r2SCAN predicts that BaSr2In3Sn3H3 (R3) has a volume of 25.5 Å³ per atom.